Simulation summary

Within PET-MAD-S 1.6 (machine-learned potential), Ca3La3AsP2S3 (Cm) is found to have a bulk modulus B of 56 GPa.